rev-vdW-DF2 predicts that Ti(NH2)Br2(a) → Ti(NH2)Br(a) + Br(a) on TiN(100)-N/Ti has a Ti-Br separation at the saddle point for the dissociating bond of 3.65 Å, an imaginary frequency of the transition state (magnitude, rigid slab) of 35 cm^-1, a net adsorbate charge at the transition state from Bader analysis of -0.57 e and a zero-point energy correction to the forward activation energy of -0.01 eV.
rev-vdW-DF2 gives the reaction TiBr4* → TiBr3* + Br* on Si-terminated C49-TiSi2(021) (axes a < c < b) (remark: DFT didn't follow the whole path) a Ti-Br separation at the saddle point for the dissociating bond of 2.37 Å, an imaginary frequency of the transition state (magnitude, rigid slab) of 23 cm^-1, a net adsorbate charge at the transition state from Bader analysis of -0.20 e and a zero-point energy correction to the forward activation energy of -0.01 eV.